Within PET-OMAD-S (machine-learned potential), AlCu2Rh2NbTi2 (space group Pmm2, no. 25) (remark: doubtful: it relaxed to a cell whose proportions differ from the given one's by over 8%) is found to have a Ti3Rh2Cu2Al–Nb3Rh2Cu2Al mixing energy (Pmm2 endmembers as reference) of 1.398 meV per atom.